At the r2SCAN+rVV10 shifted to the HSE06 gap level, YVSe2S2 in P-1 shows a refractive index extrapolated to infinite wavelength of 2.73, an electronic part of the relative permittivity (εel) of 7.45, an index of refraction at 589 nm of 3.27, a long-wavelength birefringence of 0.252, a birefringence at a wavelength of 589 nm of 0.523 and a direct absorption onset at α = 1 μm⁻¹ of 2.09 eV.

According to r2SCAN+rVV10 shifted to the HSE06 gap, Mg6Bi3Sb in Cmc21 has a refractive index extrapolated to infinite wavelength of 3.55, an electronic part of the relative permittivity (εel) of 12.6, an index of refraction at 589 nm of 4.55, a long-wavelength birefringence of 0.116, a birefringence at a wavelength of 589 nm of 0.181 and a direct absorption onset at α = 1 μm⁻¹ of 1.02 eV.

At the r2SCAN shifted to the HSE06 gap level, Pr₃WO₆Cl₃ in P6₃/m, No. 176 shows a refractive index extrapolated to infinite wavelength of 2.09, an electronic part of the relative permittivity (εel) of 4.36, an index of refraction at 589 nm of 2.13, a long-wavelength birefringence of 0.083, a birefringence at a wavelength of 589 nm of 0.094 and an Abbe number (νd) of 35.

At the r2SCAN+rVV10 shifted to the HSE06 gap level, CsTbZnTeSe₂ in Cmcm, No. 63 shows a refractive index extrapolated to infinite wavelength of 2.35, an electronic part of the relative permittivity (εel) of 5.50, an index of refraction at 589 nm of 2.51, a long-wavelength birefringence of 0.140, a birefringence at a wavelength of 589 nm of 0.198 and an Abbe number (νd) of 10.

At the r2SCAN+rVV10 shifted to the HSE06 gap level, C20H40CuN6O6 in P-1 shows a refractive index extrapolated to infinite wavelength of 1.62, an electronic part of the relative permittivity (εel) of 2.62, an index of refraction at 589 nm of 1.63, a long-wavelength birefringence of 0.064, a birefringence at a wavelength of 589 nm of 0.068 and an Abbe number (νd) of 62.

At the r2SCAN shifted to the HSE06 gap level, Na₃RuH₇ in P4₂/mnm, No. 136 shows a refractive index extrapolated to infinite wavelength of 1.80, an electronic part of the relative permittivity (εel) of 3.25, an index of refraction at 589 nm of 1.85, a long-wavelength birefringence of 0.015, a birefringence at a wavelength of 589 nm of 0.012 and an Abbe number (νd) of 28.

According to r2SCAN shifted to the HSE06 gap + SOC, hexagonal cadmium telluride has a refractive index extrapolated to infinite wavelength of 2.66, an electronic part of the relative permittivity (εel) of 7.08, an index of refraction at 589 nm of 2.98, a long-wavelength birefringence of 0.015, a birefringence at a wavelength of 589 nm of 0.031 and a direct absorption onset at α = 1 μm⁻¹ of 1.47 eV. Experimentally, CdTe (F-43m) has a refractive index of 2.74 (at 1550 nm) and an electronic permittivity of 7.3.

At the r2SCAN+rVV10 shifted to the HSE06 gap level, Cs₂BaSn₂Se₄ in C2/m, No. 12 shows a refractive index extrapolated to infinite wavelength of 2.66, an electronic part of the relative permittivity (εel) of 7.06, an index of refraction at 589 nm of 3.77, a long-wavelength birefringence of 0.498, a birefringence at a wavelength of 589 nm of 3.026 and a direct absorption onset at α = 1 μm⁻¹ of 1.41 eV.

At the r2SCAN+rVV10 shifted to the HSE06 gap level, C₁₁H₁₃NO in P2₁, No. 4 shows a refractive index extrapolated to infinite wavelength of 1.73, an electronic part of the relative permittivity (εel) of 2.98, an index of refraction at 589 nm of 1.76, a long-wavelength birefringence of 0.205, a birefringence at a wavelength of 589 nm of 0.232 and an Abbe number (νd) of 26.

According to r2SCAN+rVV10 shifted to the HSE06 gap, C₁₃H₂₀N₂O₅ in C2/c, No. 15 has a refractive index extrapolated to infinite wavelength of 1.63, an electronic part of the relative permittivity (εel) of 2.66, an index of refraction at 589 nm of 1.65, a long-wavelength birefringence of 0.120, a birefringence at a wavelength of 589 nm of 0.129 and an Abbe number (νd) of 40.

According to r2SCAN shifted to the HSE06 gap + SOC, LaBi₃O₄Cl₄ in Amm2, No. 38 has a refractive index extrapolated to infinite wavelength of 2.28, an electronic part of the relative permittivity (εel) of 5.20, an index of refraction at 589 nm of 2.38, a long-wavelength birefringence of 0.159, a birefringence at a wavelength of 589 nm of 0.180 and an Abbe number (νd) of 18.

According to r2SCAN shifted to the HSE06 gap, La₂Ag₂O₂SeS in P4mm, No. 99 has a refractive index extrapolated to infinite wavelength of 2.51, an electronic part of the relative permittivity (εel) of 6.30, an index of refraction at 589 nm of 2.71, a long-wavelength birefringence of 0.015, a birefringence at a wavelength of 589 nm of 0.014 and a direct absorption onset at α = 1 μm⁻¹ of 2.29 eV.

According to r2SCAN+rVV10 shifted to the HSE06 gap, K4ZnP2 in R-3m has a refractive index extrapolated to infinite wavelength of 2.19, an electronic part of the relative permittivity (εel) of 4.82, an index of refraction at 589 nm of 2.53, a long-wavelength birefringence of 0.468, a birefringence at a wavelength of 589 nm of 0.751 and a direct absorption onset at α = 1 μm⁻¹ of 2.47 eV.

According to r2SCAN+U shifted to the HSE06 gap, Rb₂MnZr₃O₈ in R3m, No. 160 has a refractive index extrapolated to infinite wavelength of 1.81, an electronic part of the relative permittivity (εel) of 3.26, an index of refraction at 589 nm of 1.84, a long-wavelength birefringence of 0.138, a birefringence at a wavelength of 589 nm of 0.150 and an Abbe number (νd) of 36.

At the r2SCAN shifted to the HSE06 gap level, CaLaNpO₆ in P3̄1c, No. 163 shows a refractive index extrapolated to infinite wavelength of 2.06, an electronic part of the relative permittivity (εel) of 4.24, an index of refraction at 589 nm of 2.13, a long-wavelength birefringence of 0.081, a birefringence at a wavelength of 589 nm of 0.085 and an Abbe number (νd) of 19.

At the r2SCAN+U shifted to the HSE06 gap level, Sr₂VWO₆ in Fm3̄m, No. 225 shows a refractive index extrapolated to infinite wavelength of 3.09, an electronic part of the relative permittivity (εel) of 9.53, an index of refraction at 589 nm of 0.85, a direct absorption onset at α = 1 μm⁻¹ of 1.41 eV, a calculated absorption edge offset above Eg of 0.54 eV and a direct absorption onset at α = 10 μm⁻¹ of 1.46 eV.

At the r2SCAN+rVV10 shifted to the HSE06 gap level, Cs₂CaMgAs₂ in P4̄m2, No. 115 shows a refractive index extrapolated to infinite wavelength of 2.50, an electronic part of the relative permittivity (εel) of 6.27, an index of refraction at 589 nm of 2.88, a long-wavelength birefringence of 0.017, a birefringence at a wavelength of 589 nm of 0.084 and a direct absorption onset at α = 1 μm⁻¹ of 2.22 eV.

According to r2SCAN+rVV10 shifted to the HSE06 gap, Ba₂PaBr₈ in C2/m, No. 12 has a refractive index extrapolated to infinite wavelength of 1.73, an electronic part of the relative permittivity (εel) of 2.99, an index of refraction at 589 nm of 1.76, a long-wavelength birefringence of 0.042, a birefringence at a wavelength of 589 nm of 0.045 and an Abbe number (νd) of 38.

At the r2SCAN shifted to the HSE06 gap level, CsAlCr₂O₈ in C2/m, No. 12 shows a refractive index extrapolated to infinite wavelength of 1.95, an electronic part of the relative permittivity (εel) of 3.79, an index of refraction at 589 nm of 2.03, a long-wavelength birefringence of 0.040, a birefringence at a wavelength of 589 nm of 0.041 and an Abbe number (νd) of 15.

According to r2SCAN+U shifted to the HSE06 gap, MnFe(BO₃)₂ in P1̄, No. 2 has a refractive index extrapolated to infinite wavelength of 2.07, an electronic part of the relative permittivity (εel) of 4.27, an index of refraction at 589 nm of 2.18, a long-wavelength birefringence of 0.207, a birefringence at a wavelength of 589 nm of 0.245 and a direct absorption onset at α = 1 μm⁻¹ of 2.61 eV.

According to r2SCAN shifted to the HSE06 gap, LiLaBiH in P4/nmm, No. 129 has a refractive index extrapolated to infinite wavelength of 3.91, an electronic part of the relative permittivity (εel) of 15.3, an index of refraction at 589 nm of 4.20, a long-wavelength birefringence of 0.141, a birefringence at a wavelength of 589 nm of 0.279 and a direct absorption onset at α = 1 μm⁻¹ of 1.06 eV.

According to r2SCAN+rVV10 shifted to the HSE06 gap, LuBiCl₆ in C2, No. 5 has a refractive index extrapolated to infinite wavelength of 1.92, an electronic part of the relative permittivity (εel) of 3.68, an index of refraction at 589 nm of 1.97, a long-wavelength birefringence of 0.062, a birefringence at a wavelength of 589 nm of 0.069 and an Abbe number (νd) of 24.

According to r2SCAN shifted to the HSE06 gap, CaAsF₅ in P2₁/c, No. 14 has a refractive index extrapolated to infinite wavelength of 1.55, an electronic part of the relative permittivity (εel) of 2.41, an index of refraction at 589 nm of 1.57, a long-wavelength birefringence of 0.038, a birefringence at a wavelength of 589 nm of 0.041 and an Abbe number (νd) of 53.

At the r2SCAN+rVV10 shifted to the HSE06 gap level, Na₂PoO₂(OH)₄ in C2/c, No. 15 shows a refractive index extrapolated to infinite wavelength of 1.76, an electronic part of the relative permittivity (εel) of 3.10, an index of refraction at 589 nm of 1.81, a long-wavelength birefringence of 0.048, a birefringence at a wavelength of 589 nm of 0.056 and an Abbe number (νd) of 20.